corundum (Al2O3), Cu-on-Al substitution (Cu_Al), q = -1, S = 1/2, approximately C1 symmetry by DFT-HSE06 → total spin population on the Al atoms 0.00 electrons, total spin population on the Cu atoms 0.78 electrons, total spin population on the O atoms 0.21 electrons